tetragonal Mg4CoCu3 [P4/mmm] / DFT-HSE06 / formation enthalpy -0.09 eV/atom